DFT results

compound	theory	CBM effective mass [mₑ]
delafossite-type NbCuN$_2$	HSE06 with spin-orbit coupling where it matters, over all directions	0.40